Computed values

TiCoIrAl in Pmmm, #47 was studied in PET-OMat-S (machine-learned potential), where its wavenumber of the lowest-lying optical phonon at the Brillouin zone centre (negative if imaginary) equals 137.5 1/cm.
Sr<sub>2</sub>SiS<sub>4</sub> in Ama2, #40 was studied in PET-OMAD-S (machine-learned potential), where its wavenumber of the lowest-lying optical phonon at the Brillouin zone centre (negative if imaginary) equals 40.78 1/cm.
BaCaAg<sub>2</sub>P<sub>2</sub> in P-3m1, #164 was studied in PBEsol, where its wavenumber of the lowest-lying optical phonon at the Brillouin zone centre (negative if imaginary) equals 69.64 1/cm.
ZrCo<sub>3</sub>B in Pm-3m, #221 (lattice fixed to that of ZrRh<sub>3</sub>B) was studied in LDA, where its wavenumber of the lowest-lying optical phonon at the Brillouin zone centre (negative if imaginary) equals 91.11 1/cm.
Within vdW-DF2, hcp Al in P63/mmc (+1.6% uniaxial strain along [0001]) is found to have a wavenumber of the lowest-lying optical phonon at the Brillouin zone centre (negative if imaginary) of 108.1 1/cm.
Within HSE06, RhRuLaP₂ in I4̄m2 is found to have a wavenumber of the lowest-lying optical phonon at the Brillouin zone centre (negative if imaginary) of 87.75 1/cm.
Within PBEsol, MoZn8 in I4/mmm (on the lattice of MoPd8) is found to have a wavenumber of the lowest-lying optical phonon at the Brillouin zone centre (negative if imaginary) of 72.60 1/cm.
niobium disulfide in R-3m, #166 (at 1 GPa) was studied in BEEF-vdW, where its wavenumber of the lowest-lying optical phonon at the Brillouin zone centre (negative if imaginary) equals 209.7 1/cm.
In3Al2PSb4 in R3m (+2% biaxial strain in the (0001) plane) was studied in PBEsol, where its wavenumber of the lowest-lying optical phonon at the Brillouin zone centre (negative if imaginary) equals 27.16 1/cm.
Within PBEsol, Zr3GeO8 in P-43m is found to have a wavenumber of the lowest-lying optical phonon at the Brillouin zone centre (negative if imaginary) of 149.8 1/cm.
Within HSE06+D3(BJ), 1T-PtSe2 in P-3m1 (+2.25% shear strain between [11-20] and [0001]) (remark: doubtful: it relaxed to a cell whose proportions differ from the given one's by over 8%) is found to have a wavenumber of the lowest-lying optical phonon at the Brillouin zone centre (negative if imaginary) of 187.3 1/cm.
LaYRu<sub>2</sub>Co<sub>2</sub>B<sub>4</sub> in C222, #21 (-0.75% axial strain in the [100] direction) was studied in CHGNet 0.3.0 (machine-learned potential), where its wavenumber of the lowest-lying optical phonon at the Brillouin zone centre (negative if imaginary) equals 66.23 1/cm.